First-principles data

We ran DFT (r2SCAN) on Sc$_{5}$BS$_{4}$ in No. 87 and found that its Sc 3d partial density of states at the Fermi level per eV per Sc atom is 0.51, its B 2p partial density of states at the Fermi level per eV per B atom is 0.11 and its S 3p partial density of states at the Fermi level per eV per S atom is 0.045.

We ran DFT (r2SCAN) on Ca$_{3}$RhAg in No. 69 and found that its Ca 3d partial density of states at the Fermi level per eV per Ca atom is 0.39, its Rh 4d partial density of states at the Fermi level per eV per Rh atom is 0.21 and its Ag 4d partial density of states at the Fermi level per eV per Ag atom is 0.024.

We ran DFT (r2SCAN) on Ni$_{4}$FeS$_{4}$ in No. 121 and found that its Ni 3d partial density of states at the Fermi level per eV per Ni atom is 0.88, its Fe 3d partial density of states at the Fermi level per eV per Fe atom is 0.23 and its S 3p partial density of states at the Fermi level per eV per S atom is 0.34.

We ran DFT (r2SCAN) on CaMn$_{6}$P$_{4}$ in No. 187 and found that its Ca 3d partial density of states at the Fermi level per eV per Ca atom is 0.20, its Mn 3d partial density of states at the Fermi level per eV per Mn atom is 0.66 and its P 3p partial density of states at the Fermi level per eV per P atom is 0.18.

We ran DFT (r2SCAN) on Fe$_{3}$N$_{2}$ in No. 57 and found that its Fe 3d partial density of states at the Fermi level per eV per Fe atom is 0.39 and its N 2p partial density of states at the Fermi level per eV per N atom is 0.059.

When Ta$_{4}$FeSi in No. 124 is calculated with DFT (r2SCAN), the Ta 5d partial density of states at the Fermi level per eV per Ta atom is 0.77, the Fe 3d partial density of states at the Fermi level per eV per Fe atom is 0.61 and the Si 3p partial density of states at the Fermi level per eV per Si atom is 0.050.

When Ca3IrGa3 in C2/m is calculated with DFT (r2SCAN), the Ca 3d partial density of states at the Fermi level per eV per Ca atom is 0.41, the Ir 5d partial density of states at the Fermi level per eV per Ir atom is 0.56, the Ga 4s partial density of states at the Fermi level per eV per Ga atom is 0.045 and the Ga 4p partial density of states at the Fermi level per eV per Ga atom is 0.72.

We ran DFT (r2SCAN) on Rh2ZnAl in Fm-3m and found that its Rh 4d partial density of states at the Fermi level per eV per Rh atom is 0.37, its Zn 3d partial density of states at the Fermi level per eV per Zn atom is 0.014 and its Al 3p partial density of states at the Fermi level per eV per Al atom is 0.14.

When Sc$_{2}$CoRu in No. 225 is calculated with DFT (r2SCAN), the Sc 3d partial density of states at the Fermi level per eV per Sc atom is 0.54, the Co 3d partial density of states at the Fermi level per eV per Co atom is 0.61 and the Ru 4d partial density of states at the Fermi level per eV per Ru atom is 0.30.

We ran r2SCAN+rVV10 on BiUTe in P4/nmm and found that its Bi 6s partial density of states at the Fermi level per eV per Bi atom is 0.031, its Bi 6p partial density of states at the Fermi level per eV per Bi atom is 0.24, its U 6d partial density of states at the Fermi level per eV per U atom is 0.097, its U 5f partial density of states at the Fermi level per eV per U atom is 1.24, its Te 5s partial density of states at the Fermi level per eV per Te atom is 0.001 and its Te 5p partial density of states at the Fermi level per eV per Te atom is 0.053.

We ran DFT (r2SCAN) on Ta6AlSi in Pm-3 and found that its Ta 5d partial density of states at the Fermi level per eV per Ta atom is 1.40, its Al 3p partial density of states at the Fermi level per eV per Al atom is 0.48 and its Si 3p partial density of states at the Fermi level per eV per Si atom is 0.26.

We ran DFT (r2SCAN) on La2Co7 in R-3m and found that its La 5d partial density of states at the Fermi level per eV per La atom is 0.35, its La 4f partial density of states at the Fermi level per eV per La atom is 0.097 and its Co 3d partial density of states at the Fermi level per eV per Co atom is 0.91.